First-principles data

According to r2SCAN, LaRh<sub>4</sub>Sb<sub>12</sub> (Im-3) has a calculated bandgap energy of 0.0 eV.
According to r2SCAN+D4, C10H10O4S2 (P-1) has an enthalpy of formation of -0.4 eV atom⁻¹.
At the r2SCAN+U level, ScCrF<sub>5</sub> (C2/c) shows a calculated bandgap energy of 2.8 eV.
According to r2SCAN, K2CuO3 (Immm) has a calculated density of 3.20 g/cc, a decomposition energy (negative if stable) of 188 meV per atom and a crystal binding energy relative to isolated atoms of 3.33 eV atom⁻¹.
According to HSE06, Mg5I2O12 (R-3) has a calculated bandgap energy of 4.0 eV.
According to PBEsol, Tl<sub>3</sub>Au<sub>4</sub>Te<sub>3</sub> (P2<sub>1</sub>/m) has a calculated bandgap energy of 0.0 eV.
At the r2SCAN+D4 level, GaTe2S4Cl3 (P-1) shows a net spin moment of 0.0 μB per atom.
According to r2SCAN+rVV10, Ag<sub>3</sub>SbTe<sub>3</sub> (Cc) has a K<sub>0</sub> of 35 GPa.
At the r2SCAN+U level, BiMnTaO<sub>6</sub> (P312) shows a calculated density of 7.91 g/cc.
At the HSE06 level, YAuO2 (R-3m) shows a calculated bandgap energy of 3.6 eV.
At the HSE06 level, GaOCl (Cmcm) shows a calculated direct band gap of 5.41 eV.
At the r2SCAN level, SrNiAs (P6<sub>3</sub>/mmc) shows a volume per atom of 22 Å^3/atom.